Calculated properties

[HSE06] Zr₂TiAg (P4₂/mmc) (remark: doubtful: it includes the strain energy of another functional's geometry): formation energy = 0.1 eV per atom